Computed values

Within DFT (PBEsol), Pb3Sn2Se4S (space group Cm, No. 8) is found to have a mixing enthalpy with respect to C2/m Pb3Sn2S5 and C2/m Pb3Sn2Se5 of 3.824 meV atom⁻¹.